Calculated properties

GaAlAs2 (P-4m2) with a substitutional Si concentration of 3.4×10²⁰/cm³ (1.56% of As lattice sites), ordered alloy, neutral dopants in a periodic supercell, undoped r2SCAN lattice parameters, without SOC by LAK on r2SCAN geometries (remark: not checked against measurements) -> valence band maximum minus Fermi energy for the pristine crystal with an equal number of holes in the rigid-band picture 0.120 eV, density of states at the Fermi energy for a rigid-band model of the pristine host with equal hole density 4.6e+21 per eV per cm³
In-Ga-Zn oxide (amorphous, 4:1:1 metal atomic ratio), O atom (bonded to 3 In and 1 Ga; 3.53 Å from the defect) at an O vacancy (charge 0; the missing O was bonded to 3 In and 2 Zn; nearest metals In at 1.5 Å, In at 2.3 Å, In at 2.4 Å, Zn at 2.4 Å and Zn at 2.5 Å) by DFT (r2SCAN) (remark: such values missed their lab check; a learned potential made the glass) -> ¹⁷O quadrupolar coupling constant C_Q -2.94 MHz, asymmetry η_Q of the quadrupole coupling tensor 0.33
Bi3SbTe6 (R-3m), C on Te's site, an ordered alloy, on the 6c site with 3 Bi neighbours at a mean 3.07 Å by r2SCAN+rVV10 with HSE06 band edges (remark: a lower state may be missing; this method missed its lab check on levels) -> 0–0 transition energy for electron capture starting from charge state -1 0.42 eV, reorganization energy for electron capture by the q = -1 defect 0.30 eV, ⟨ħω⟩ (e⁻ capture, initial q = -1) 13 meV, Huang–Rhys factor (lower bound) for electron capture in the -1 charge state 23.7, classical barrier for nonradiative electron capture in the -1 charge state 0.01 eV
reactant-side complex along the gas-phase abstraction path from Ga(C2H5)3 + NH2 to Ga(CH3CH)(C2H5)2 + NH3, spin doublet by ωB97X-D3(BJ) -> ΔS(298 K, 1 bar) relative to separated reactants -125.9 J/(mol K), Ga–N distance for the extra bond between the two reactants 1.84 Å, MBO of the extra Ga–N bond between the two reactants 1.12, Σq_Hirshfeld (atoms of reactant 1) 0.22 e, integrated spin density on the atoms of reactant 1 0.95